First-principles data

- rock-salt CdTe (Fm-3m), +0.75% biaxial strain in the (110) plane: MS-B86bl near-Fermi-level density of states (DOS, window half-width ≈ 0.2 eV) 0.466 states/eV per atom, mean Fermi speed 5.518 10⁵ m/s, strain energy per atom 0.516 meV per atom, average in-plane stress (tensile positive) 0.539 GPa